First-principles data

* ordered Ta0.5Nb0.5C (10-14) (space group No. 166): r2SCAN meta-GGA vacuum work function 3.62 eV
* BeNi2Si (331) (space group No. 225), NSP calculation: r2SCAN meta-GGA vacuum work function 4.81 eV
* Ta3C2N (10-10) (space group No. 194): r2SCAN meta-GGA vacuum work function 3.99 eV
* Nb2GeN (001) (space group No. 63): r2SCAN meta-GGA vacuum work function 3.87 eV